Calculated properties

formula	space group	case	theory	remark	calculated bandgap energy [eV]
Ru$_{7}$Rh$_{2}$Ni	P3m1	-4.5% (0001) biaxial strain	HISS	-	0.00
HgZn$_{3}$S$_{4}$	P3m1	+2% (0001) biaxial strain	hybrid DFT (HSE06)	-	1.91
CdHg$_{3}$S$_{4}$	R3m	uniaxial strain ε = +1.6% along [1$\bar{1}$00]	DFT (r2SCAN)	doubtful: the gap is so narrow that the bands may be crossed or inverted	0.06
BaZn$_{2}$Bi$_{2}$	P$\bar{3}$m1	-	hybrid DFT (HSE06)	-	0.00
PdPtB	P2/m	+0.75% (001) biaxial strain	hybrid DFT (HSE06)	-	0.00
Ba8LaYS10	P4	-	DFT (PBEsol)	-	0.00
Pb$_{3}$In$_{4}$O$_{9}$	R32	in the Ba$_{3}$In$_{4}$O$_{9}$ lattice	WC	-	1.72
Sn4Si9C	Cm	+1.6% uniaxial strain along [001], other dimensions held	BEEF-vdW	-	0.00